Computed values

SiO2 layer on Si(001) (model no. 3), Si dangling bond (backed by three Si, a model of the Pb1 centre) with added F near the interface, 1.1 Å deep in Si, measured from interface 1
functional: HSE06
remark: one site in one model; shallow levels aren't counted; a lower structure may be missing
equilibrium charge state for any Fermi level position in the Si gap: 0.00 e